[r2SCAN with HSE06 band edges] Ca2HfZrO6 (space group P21/c), Al on Zr's site: ZPL energy for electron capture by the 0 charge state = 4.61 eV, relaxation energy for electron capture in charge state 0 = 1.31 eV, mean phonon energy Eph for capture of an electron by the 0 charge state = 55 meV, lower-bound Huang-Rhys factor for capture of an electron by the defect with charge 0 = 23.7, classical barrier for electron capture by multiphonon emission at a center of charge 0 = 2.08 eV, emission peak energy for radiative electron capture in charge state 0 = 3.30 eV
[r2SCAN+rVV10] ZrTeSe4 (space group C2/m): monolayer electron affinity χ = 4.73 eV, monolayer thickness excluding van der Waals radii = 3.19 angstrom, layer strain upon isolation from the bulk = 0.0 %, bulk interlayer spacing = 6.13 angstrom, distance of closest approach between atoms of different layers = 3.64 angstrom